Calculated properties

- FeNbO4 (ferric niobate) in P21/c, no. 14: r2SCAN+U largest atomic moment 4.01 μB, magnetisation 0.00 T, lead of parallel spins over the best other order -91 meV per magnetic atom
- CuSi2P3 in Cc, no. 9: r2SCAN net moment 0.00 μB per atom
- (0001) Sr3BP3 surface in P63/m, no. 176: r2SCAN surface energy 0.47 J/m²
- Na4Li8Sn3Sb in I4/mmm: r2SCAN net moment 0.00 μB per atom